## Br1 Fr1 I2 K2 (Cm, no. 8)
PET-MAD-S 1.6 (machine-learned potential) results
remark: without LO-TO splitting
highest phonon wavenumber at q = 0 (without LO–TO splitting): 127 cm⁻¹

## Cl4 I2 Na2 Te1 (I4/m, no. 87)
SevenNet-0+D3(BJ) (machine-learned potential) results
remark: without LO-TO splitting
highest phonon wavenumber at q = 0 (without LO–TO splitting): 263 cm⁻¹

## 3R-MoS2 (R3m)
r2SCAN+D3(BJ) results
frequency of the lowest Γ-point optical mode (negative values denote imaginary frequencies): 289.3 cm⁻¹

## As2 Gd6 P1 Sb3 (C2/m, no. 12)
GGA-PBEsol results
isotropic aggregate V$_{P}$: 4.021 km/s
transverse acoustic velocity v$_{T}$ in polycrystalline form: 2.320 km/s
Θ$_{D}$ (elastic): 257.3 K

## Mn1 Ta5 (P4/mmm, no. 123)
r²SCAN results
remark: without LO-TO splitting
highest phonon wavenumber at q = 0 (without LO–TO splitting): 252 cm⁻¹

## In3Al3P2Sb4 (P3m1)
MS0 results
formation energy: -0.22 eV/atom

## Br2 I2 O1 W1 (C2/m, no. 12)
rVV10 results
remark: without LO-TO splitting
highest phonon wavenumber at q = 0 (without LO–TO splitting): 489 cm⁻¹

## ZrZnAg2 (I-4m2)
PET-OMAD-S (machine-learned potential) results
formation energy: -0.14 eV/atom

## Hf1 S2 (R-3m, no. 166), at 0.5 GPa
optB88-vdW results
cell volume per atom: 22.4 Å³ per atom

## Cd2Zn2S3Se (Cmm2)
PET-OMAD-S (machine-learned potential) results
formation energy: -0.68 eV/atom

## Zr2VC (P-6m2)
HSE results
formation energy: -0.33 eV/atom

## Ni1 P1 Rh1 (F-43m, no. 216), on the lattice of CuNiP
HSE results
calculated band gap E$_{g}$: 0.00 eV

## As2 Cr1 Cu3 (P-4m2, no. 115)
HSE results
calculated band gap E$_{g}$: 0.00 eV

## HfTaNiSi3 (Amm2)
LDA results
cell volume per atom: 14.7 Å³ per atom

## Al4 Nb1 Zr1 (F-43m, no. 216)
r²SCAN results
electrical resistivity at 300 K: 20.1 uOhm cm

## Ag1 Bi1 Se3 Sr1 (Cmcm, no. 63)
GGA-PBEsol results
Θ$_{D}$ (elastic): 177.4 K

## S1 Se1 Sn2 Te2 (C2, no. 5)
HSE results
calculated smallest valence-to-conduction band gap at the same k-point: 1.147 eV

## L10 VIr (P4/mmm, no. 123)
r²SCAN results
remark: without LO-TO splitting
highest phonon wavenumber at q = 0 (without LO–TO splitting): 245 cm⁻¹

## Ga1 H5 Rb2 (I4mm, no. 107)
r²SCAN results
formation energy: -0.20 eV/atom

## NiAs2 (Pnnm), on the lattice of NiP2
r²SCAN results
total EPC strength λ: 0.185
electronic mean free path ℓ at 300 K: 17.39 nm

## B4 Ca2 N1 O1 Zn4 (Cmmm, no. 65)
HSE results
formation energy: -0.37 eV/atom

## Ge2 Si5 Sn1 (Pmm2, no. 25), -3.6% biaxial strain in the (100) plane
r²SCAN results
maximum distance from Ge to its first-shell neighbors: 2.396 angstrom
ε$_{⊥}$ (normal to the (100) plane): 2.249 %

## Fe2 Mn1 Zn4 (R-3m, no. 166)
GGA-PBEsol results
remark: without LO-TO splitting
highest phonon wavenumber at q = 0 (without LO–TO splitting): 255 cm⁻¹

## Ba1 Mg1 P2 Sr1 (Cmc2$_{1}$, no. 36)
r²SCAN results
cell volume per atom: 28.6 Å³ per atom